| Crystal | Space group | Case | Theory | Result | measured |
|---|---|---|---|---|---|
| NbOCl₂ | C2, no. 5 | (100) surface plane | r2SCAN+rVV10 | surface formation energy 0.12 J/m² | - |
| NV (charge state −1) in zinc-blende SiC with isotope fractions of 1.1% C-13 and 3.7% Si-29 | - | - | r2SCAN hyperfine tensors in a cluster-correlation expansion | inhomogeneous spin coherence time 0.532 µs; spin–spin relaxation time T_2 (Hahn echo) 1.60 ms | - |
| ZrNb | Pm3̄m, no. 221 | (100) surface plane | r2SCAN meta-GGA | surface formation energy 1.78 J/m² | - |
| body-centered tetragonal ZnO | - | - | r2SCAN+rVV10 | total magnetic moment per atom 0.00 μB/atom | ZnO (P63mc): saturation moment per atom = 0.0045 μB (298 K, defect-induced magnetism, 480 nm thick film, maximum versus thickness; bulk is diamagnetic, SQUID magnetometry) |
| CuInSe2, doped with 10^18 cm⁻³ Cd, grown at 950 °C with anion share 0.95 and copper share 1 | - | - | r2SCAN | decimal logarithm of the hole number density per cubic centimetre 21.15; compensating charge density (log10 of the value in cm⁻³) 19.44; dopant chemical potential relative to saturation -0.841 eV | - |
| AlP with 10% GaP, doped with 10^18.5 cm⁻³ Mg, grown at 480 °C with anion share 0.6 and 10^−3.5 bar of hydrogen, annealed at 350 °C | - | - | r2SCAN | decimal logarithm of the hole number density per cubic centimetre 17.10; compensating charge density (log10 of the value in cm⁻³) 17.99; dopant chemical potential relative to saturation 0.484 eV | - |
| MgNiGa2 | Cmcm | (010) surface, no spin | r2SCAN meta-GGA | vacuum work function 3.37 eV | - |
| Y₂CF₂ | P3̄m1, no. 164 | - | r2SCAN meta-GGA | formation energy from the elements -2.70 eV atom⁻¹ | - |